Simulation summary

perovskite SrTiO₃/CaHfO₃ (111) superlattice, 3 and 1 cation planes in turn, stress-free, space group R3 by r²SCAN+rVV10 (remark: not checked against measurements) → avg. bond distance for Hf 2.057 Å, shortest Hf bond length 2.035 Å, Hf-site ECoN 6, maximum deviation of hafnium from its ideal crystallographic position 0.09 Å, maximum deviation of oxygen from its ideal crystallographic position 0.42 Å